crystal & symmetry & system & experiment & method & result \\
\hline
YSeO3F & P21/c, monoclinic & - & - & rSCAN & calculated smallest direct gap 5.034 eV \\
ZnHg3CdTe5 & Imm2, orthorhombic & (100) surface, 6.8 Å slab & - & HSE06 hybrid DFT & calculated smallest direct gap 1.531 eV \\
Bi2SnMg & I-42d, tetragonal & (110) surface, 11.9 Å slab & - & HSE06 hybrid DFT & calculated smallest direct gap 0.755 eV \\
SrBe2N2 & I4/mcm & - & - & HSE12 & calculated smallest direct gap 3.563 eV \\
RbI3 (rubidium triiodide) & Pnma, orthorhombic & (001) surface, 14.7 Å slab & - & DFT-LDA & calculated smallest direct gap 1.972 eV \\
SnGeSiO6 & P312, trigonal & (11-20) surface, 4.8 Å slab & - & r2SCAN meta-GGA & calculated smallest direct gap 2.222 eV \\
Na2Pb2S3 & C2/m & - & - & HSE12s & calculated smallest direct gap 2.070 eV; hole mass (harmonic mean over directions) 0.460 m_e \\
GaAl4P4As & Imm2 & (010) surface, 9.7 Å film & - & TPSS & calculated smallest direct gap 1.505 eV \\
Sr2BaO3 & Immm, orthorhombic & (100) surface, 9.2 Å slab & - & HISS & calculated smallest direct gap 3.048 eV \\
rock-salt strontium sulfide & - & (110) surface, 10.6 Å slab & bulk SrS (NaCl type, Fm-3m): smallest direct gap = 4.83 eV (single crystal, 2 K, direct gap at X point) & MS2 & calculated smallest direct gap 2.372 eV \\
ordered AlP0.5Sb0.5 & I-42d, tetragonal & (110) surface, 4.1 Å slab & - & HSE12 & calculated smallest direct gap 2.797 eV \\
Ba2PN3 & P-1 & (001) surface, 12.5 Å film & - & HISS+SOC & calculated smallest direct gap 3.282 eV \\